Computed values

* SrPt<sub>6</sub>P<sub>2</sub> (space group Pa-3): r²SCAN, for the best-conducting or the mean polarisation (remark: above a zero of ε1 at 0.17 eV that is too damped to count) lowest plasmon energy ħω_p (highest-conductivity or averaged polarization) 23.30 eV
* ordered In<sub>0.25</sub>Al<sub>0.75</sub>P (space group P-43m): a calculation of effective masses (r²SCAN on HSE06's structure, without spin-orbit coupling) abs(E<sub>c</sub>↑ − E<sub>c</sub>↓) 0.00 eV, energy of the next band above the CBM at the same k-point, relative to the CBM 0.00 eV, minimum VB1–VB2 splitting over states near the VBM 0.00 eV, hole effective mass in the lightest direction 0.64 m0, hole effective mass in the heaviest direction 0.64 m0, depth of the highest opposite-spin valence state below the valence band maximum 0.00 eV
* Ba3TiO5 (space group I4/mcm): r2SCAN meta-GGA heat of formation -3.2 eV per atom
* Li<sub>2</sub>NiO<sub>2</sub> (space group P-3m1): r²SCAN+U phonon mean free path at 50% cumulative lattice thermal conductivity at room temperature (BTE, r2SCAN+U) 32.2 nm, Γ<sub>4ph</sub>/Γ<sub>total</sub> of heat-carrying phonons at room temperature (r2SCAN+U, BTE) 6.0 %, fraction of bulk lattice thermal conductivity retained at a grain size of 50 nm (300 K, r2SCAN+U) 58 %
* Ge<sub>4</sub>SiS<sub>6</sub> (space group Cc): DD-r²SCANH with spin-orbit coupling theoretical band gap 2.4 eV
* PtAlO<sub>4</sub> (space group I4<sub>1</sub>md): PBE0 magnetic moment per atom 0.2 μB per atom
* NiTeO<sub>3</sub> (space group Pnma): r²SCAN+U shear modulus μ 66 GPa, modulus of elasticity in tension 166 GPa
* defect chalcopyrite CdAl<sub>2</sub>Te<sub>4</sub> (space group I-4): Boltzmann equation in r²SCAN+rVV10 ratio of κ<sub>L</sub> in the most conductive direction to that in the least conductive at room temperature (Boltzmann transport, r²SCAN) 1.08, lattice contribution to the thermal conductivity along the least conducting axis at room temperature, calculated by solving the BTE with the r²SCAN functional 3.51 W/m-K, mean fractional phonon linewidth ⟨Γ/ω⟩ at room temperature from vdW-corrected r²SCAN 0.9 %, r2SCAN BTE lattice thermal conductivity at room temperature, averaged over x, y and z 3.60 W/m-K
* ordered ZnGe<sub>0.5</sub>Si<sub>0.5</sub>N<sub>2</sub> (space group P2<sub>1</sub>), (001) surface: r2SCAN meta-GGA E<sub>surf</sub> 2.0 J/m²
* palmierite-type Ba<sub>3</sub>V<sub>2</sub>O<sub>8</sub>: r2SCAN meta-GGA shear modulus μ 35 GPa, modulus of elasticity in tension 92 GPa
* RbF3 (space group P212121): r2SCAN meta-GGA theoretical E<sub>P</sub> at the smallest direct gap 0.01 eV
* CaTeO<sub>4</sub> (space group Pbcn): r2SCAN meta-GGA lattice contribution to the thermal conductivity along a at room temperature (Boltzmann transport, r2SCAN functional) 4.97 W/m-K, b-axis κ<sub>l</sub> at room temperature obtained by solving the BTE with the r²SCAN functional 4.24 W/m-K, lattice thermal conductivity along [001] at room temperature obtained by solving the BTE with r2SCAN force constants 7.74 W/m-K, mean free path above which phonons carry half of the heat at room temperature (Boltzmann transport, r²SCAN) 53.3 nm, r2SCAN-BTE orientationally averaged lattice thermal conductivity at room temperature in the isotopically pure limit 5.73 W/m-K, τ<sub>4ph</sub>⁻¹/τ<sub>tot</sub>⁻¹ for heat-carrying modes (r2SCAN-BTE, T = 300 K) 3.0 %